Simulation summary

We ran r²SCAN on a (010) slab of Y3IrO in Cmcm (remark: on (010), with the saddle 0.09 eV below the gas) and found that its barrier to splitting gaseous H2 in r2SCAN is 0 eV. When a (0001) slab of Hf4GaSn2N2 in P-6m2 is calculated with r²SCAN (remark: on (0001), next to Sn), the barrier to splitting gaseous H2 in r2SCAN is 1.09 eV, the transition-state energy for splitting H2 in r2SCAN is 1.09 eV and the energy of H2's fragments side by side in r2SCAN is 0.58 eV. We ran r²SCAN on a (0001) slab of Os3Zn2B2 in P6_3/mmc (remark: on (0001), next to Zn) and found that its barrier to splitting gaseous H2 in r2SCAN is 1.27 eV, its transition-state energy for splitting H2 in r2SCAN is 1.27 eV and its energy of H2's fragments side by side in r2SCAN is 0.58 eV. We ran r²SCAN on a (001) slab of Zr2GeSiSe2 in P-4m2 (remark: on (001), nearest to Se and Zr) and found that its barrier to splitting gaseous H2 in r2SCAN is 1.98 eV, its transition-state energy for splitting H2 in r2SCAN is 1.98 eV and its energy of H2's fragments side by side in r2SCAN is 1.72 eV. We ran r²SCAN on a (0001) slab of Tl2Zr4N3 in R-3m (remark: on (0001), next to Tl) and found that its barrier to splitting gaseous H2 in r2SCAN is 1.04 eV, its transition-state energy for splitting H2 in r2SCAN is 1.04 eV and its energy of H2's fragments side by side in r2SCAN is 0.45 eV. When a (0001) slab of Al2O in P-3m1 is calculated with r²SCAN (remark: on the first side of (0001), next to Al), the barrier to splitting gaseous H2 in r2SCAN is 0.95 eV, the transition-state energy for splitting H2 in r2SCAN is 0.95 eV and the energy of H2's fragments side by side in r2SCAN is 0.20 eV. We ran the study of a molecule's splitting in DFT (r²SCAN, on a path from the gas that only a learned potential relaxed) on a (112) slab of Re2OsGeAs6 in I4/mmm (remark: on (112)) and found that its barrier to splitting gaseous H2 in r2SCAN is 0 eV. We ran r²SCAN on a (001) slab of NaZr2Ta4Bi2 in I4/mmm (remark: on (001), next to Bi and Zr) and found that its barrier to splitting gaseous H2 in r2SCAN is 1.49 eV and its transition-state energy for splitting H2 in r2SCAN is 1.49 eV. We ran r²SCAN on the (10-1) surface of Ta2SbSe2 in P21/m (remark: on (10−1), next to Sb and Ta) and found that its barrier to splitting gaseous H2 in r2SCAN is 0.82 eV, its barrier to splitting adsorbed H2 in r2SCAN is 0.97 eV and its transition-state energy for splitting H2 in r2SCAN is 0.82 eV. When a (001) slab of ZrPt2Sn3 in P-4m2 is calculated with r²SCAN (remark: on (001), next to Pt), the barrier to splitting gaseous H2 in r2SCAN is 0.13 eV, the transition-state energy for splitting H2 in r2SCAN is 0.13 eV and the energy of H2's fragments side by side in r2SCAN is 0.05 eV. We ran r²SCAN on a (001) slab of Nb24As17S10 in Cm (remark: on the second side of (001), nearest to As and S) and found that its barrier to splitting gaseous H2 in r2SCAN is 1.39 eV, its transition-state energy for splitting H2 in r2SCAN is 1.39 eV and its energy of H2's fragments side by side in r2SCAN is 0.62 eV. We ran r²SCAN on the (0001) surface of Y5Tl2B8 in R-3m (remark: on the Y side of (0001), nearest to Y) and found that its barrier to splitting gaseous H2 in r2SCAN is 0.17 eV and its transition-state energy for splitting H2 in r2SCAN is 0.17 eV. We ran r²SCAN on a (01-12) slab of Ti4V2O9 in P-3c1 (remark: on (01−12), next to O and V) and found that its barrier to splitting gaseous H2 in r2SCAN is 0.43 eV, its barrier to splitting adsorbed H2 in r2SCAN is 0.76 eV, its transition-state energy for splitting H2 in r2SCAN is 0.43 eV and its energy of H2's fragments side by side in r2SCAN is 0.32 eV. We ran r²SCAN on a (210) slab of Mg3Cu2 in P4_132 (remark: on (210), next to Cu) and found that its barrier to splitting gaseous H2 in r2SCAN is 0.21 eV, its transition-state energy for splitting H2 in r2SCAN is 0.21 eV and its energy of H2's fragments side by side in r2SCAN is -0.71 eV. When a (130) slab of Sr4InO5 in I4 is calculated with r²SCAN (remark: on (130), with the saddle 0.02 eV below the gas), the barrier to splitting gaseous H2 in r2SCAN is 0 eV. When a (001) slab of Sc5Ge2S3 in I4/mmm is calculated with r²SCAN (remark: on (001), next to Sc), the barrier to splitting gaseous H2 in r2SCAN is 1.89 eV, the barrier to splitting adsorbed H2 in r2SCAN is 1.99 eV, the transition-state energy for splitting H2 in r2SCAN is 1.89 eV and the energy of H2's fragments side by side in r2SCAN is 1.69 eV. When a (001) slab of NaHf2Ta4Bi2 in I4/mmm is calculated with r²SCAN (remark: on (001), next to Bi and Hf), the barrier to splitting gaseous H2 in r2SCAN is 1.72 eV and the transition-state energy for splitting H2 in r2SCAN is 1.72 eV. We ran r²SCAN on a (100) slab of Rh2SnTe in P2_1/c (remark: on the second side of (100), nearest to Rh) and found that its barrier to splitting gaseous H2 in r2SCAN is 0.02 eV. We ran r²SCAN on a (001) slab of CsTa13GaTe4 in Pmmm (remark: on (001), nearest to Ta and Te) and found that its barrier to splitting gaseous H2 in r2SCAN is 1.65 eV and its transition-state energy for splitting H2 in r2SCAN is 1.65 eV. We ran r²SCAN on a (10-11) slab of GaRh12Sb11Se12 in P3 (remark: on the GaSb2Se3 side of (10−11), with the saddle 0.73 eV below the gas) and found that its barrier to splitting gaseous H2 in r2SCAN is 0 eV. We ran r²SCAN on a (100) slab of wurtzite-derived ZnTiN2 (remark: on (100), with the saddle 0.17 eV below the gas) and found that its barrier to splitting gaseous H2 in r2SCAN is 0 eV. When a (10-11) slab of Mg2Be17 in R-3m is calculated with r²SCAN (remark: on the Be side of (10−11)), the barrier to splitting gaseous H2 in r2SCAN is 0 eV. We ran r²SCAN on a (100) slab of Ba7Nb2O12 in P2/c (remark: on (100), next to Ba and O) and found that its barrier to splitting gaseous H2 in r2SCAN is 0.23 eV, its barrier to splitting adsorbed H2 in r2SCAN is 0.34 eV, its transition-state energy for splitting H2 in r2SCAN is 0.23 eV and its energy of H2's fragments side by side in r2SCAN is 0.09 eV. We ran r²SCAN on the (0001) surface of Zr5In4C4 in P-3m1 (remark: on (0001), next to In) and found that its barrier to splitting gaseous H2 in r2SCAN is 1.49 eV and its transition-state energy for splitting H2 in r2SCAN is 1.49 eV. When a (102) slab of La6SnTe7 in P2_1 is calculated with r²SCAN (remark: on (102), with the saddle 0.10 eV below the gas), the barrier to splitting gaseous H2 in r2SCAN is 0 eV. We ran r²SCAN on a (001) slab of Nb3AlSi2Sb3 in Pmmn (remark: on (001), nearest to Sb) and found that its barrier to splitting gaseous H2 in r2SCAN is 1.15 eV, its transition-state energy for splitting H2 in r2SCAN is 1.15 eV and its energy of H2's fragments side by side in r2SCAN is 0.29 eV. When a (001) slab of RuSbAs in P2_1/c is calculated with r²SCAN (remark: on (001), with the saddle 0.55 eV below the gas), the barrier to splitting gaseous H2 in r2SCAN is 0 eV. When a (021) slab of HfGeSi in Cmcm is calculated with r²SCAN (remark: on (021), next to Hf and Si), the barrier to splitting gaseous H2 in r2SCAN is 0.36 eV and the transition-state energy for splitting H2 in r2SCAN is 0.36 eV. We ran r²SCAN on a (10-14) slab of Sc2CSb in R-3m (remark: on (10−14), next to C and Sc) and found that its barrier to splitting gaseous H2 in r2SCAN is 0.29 eV, its barrier to splitting adsorbed H2 in r2SCAN is 0.45 eV, its transition-state energy for splitting H2 in r2SCAN is 0.29 eV and its energy of H2's fragments side by side in r2SCAN is -0.10 eV. We ran r²SCAN on a (111) slab of Ti4PdZnGa10 in Immm (remark: on (111), with the saddle 0.08 eV below the gas) and found that its barrier to splitting gaseous H2 in r2SCAN is 0 eV. We ran r²SCAN on a (110) slab of Pd2PtAs in I-4 (remark: on (110), with the saddle 0.11 eV below the gas) and found that its barrier to splitting gaseous H2 in r2SCAN is 0 eV. When a (0001) slab of Hf4Pb2C3 in P-3m1 is calculated with r²SCAN (remark: on (0001), next to Pb), the barrier to splitting gaseous H2 in r2SCAN is 1.62 eV, the transition-state energy for splitting H2 in r2SCAN is 1.62 eV and the energy of H2's fragments side by side in r2SCAN is 1.16 eV.